DFT results

Formula	Space group	Method	Result
DyCuTe₂O₆Cl	P2₁/c	r2SCAN+U	total moment (4f moments not included) 0.00 μB per formula unit
OsNd₂O₅	I4/m	r2SCAN	total moment (4f moments not included) 0.00 μB per formula unit
UPrO₄	R3̄m	r2SCAN+U	total moment (4f moments not included) 0.00 μB per formula unit
Ga₂Co₁₅Sm₂	R3̄m	r2SCAN	total moment (4f moments not included) 23.81 μB per formula unit; magnetisation excluding the 4f contribution 1.12 T; degree of spin polarisation at the Fermi energy in per cent (4f moments omitted) -51